Computed values

CHCHC adsorbed on the Ir (100) facet | RPBE//rev-vdW-DF2 (remark: the same calculation in rev-vdW-DF2 missed its lab check) | formation energy relative to CH4(g) and H2(g) 3.67 eV
hydroxylated monoclinic HfO2(001), with 7.6 bridging OH per nm², band of the bend of OH bonded to two Hf (the 2nd highest in wavenumber of 4 such; 2 modes per cell) at the reacting site before the step O-H* + (O)2HfCl2* → (O)3HfCl* + HCl (earlier: HfCl4 binds at O-H and loses Cl as HCl, then the grafted group loses Cl as HCl to another O-H; one surface proton had also moved), 1.1 nm² cell | rev-vdW-DF2 (remark: not checked against measurements) | I_IR per cell (E ⊥ surface) 35 km/mol